First-principles data

HfS2 (P-3m1) with Ta on 4.17% of the Hf sites (6.2×10²⁰ cm⁻³), bulk layered crystal, periodic array of neutral dopants, at the undoped r2SCAN+rVV10 lattice, site symmetry -3m, no spin-orbit coupling by r2SCAN on r2SCAN+rVV10 geometries (remark: not checked against measurements; another form is close in energy, and other methods may prefer it; its carriers are neither clearly free nor bound) -> average energy of the spin-minority Ta d-derived level within the conduction band, referenced to the valence-band maximum 1.63 eV, E − EV at the bottom of the minority-spin Ta d conduction-band level 1.61 eV, upper band edge of the Ta d level (minority spin) in the CB above the VB edge 1.65 eV, occupancy of the minority-spin Ta d level in the conduction band 0.0 %, fraction on the tantalum atom of the minority-spin Ta d level in the conduction band 36 %